disordered RuO2 layer on Ru(0001), with 3.8 OH per nm² (a model of ruthenium's native oxide) versus amorphous SiO2 with 4.1 OH per nm², initial uptake of HfCl4 after the inhibitor acetylacetone (enol) (100 Pa; a layer with a one-molecule gap in each cell wherever it stays), precursor at 10 Pa by transition-state theory on r²SCAN+rVV10 (no better than guessing on published processes) (remark: this method missed its lab check on sticking probabilities; first steps on ideal surfaces, not a film's selectivity; one patch of a glass that a learned potential made; the slab has a lower form; this approach missed its lab check on selectivity; uptake on oxidised Ru is rough) -> log10 of the uptake rate on oxidised Ru over that on SiO2 (150 °C) 0.0, log10 of the uptake rate on oxidised Ru over that on SiO2 (250 °C) 0.0, log10 of the uptake rate on oxidised Ru over that on SiO2 (350 °C) 0.0